Calculated properties

TiB$_{2}$ (titanium diboride) (P6/mmm), potassium dopant on a titanium site, rich limits set by the pure elements or spontaneous vacancies, ignoring other compounds; r2SCAN (remark: not checked against measurements; may not be converged with the cell's size); K impurity formation energy in the Ti-rich limit, referenced to bulk K: 9.57 eV; K impurity formation energy in the B-rich limit, referenced to bulk K: 6.21 eV